Computed values

compound	symmetry	case	theory	density of states within about 0.4 eV of the Fermi level [states/eV per atom]
orthorhombic Sc6ZnAl5	Cmmm	-	r²SCAN	0.461
Ti2Sn	I4/mmm	neutral Ti-on-Sn antisite, 27-atom cell	GGA-PBEsol	1.079
orthorhombic CaMg4Rh	Pmma	Va_Ca×, 48-atom cell	r²SCAN	0.507
triclinic Hf2Zr16Zn3N3	P1	close pair	HSEsol	0.599
NbPtS4	P-3m1	Br substituting for S (next to 3 Nb), 1 in 16	r²SCAN	0.304
tetragonal Ga2Al	P4/mmm	Al_i×, 54-atom cell	GGA-PBEsol	0.391
TaSn3S8	C2/m	-	r2SCAN+D3(BJ)	0.164
Rh2Pd7	P-31m	neutral Rh vacancy, 27-atom cell	GGA-PBEsol	1.704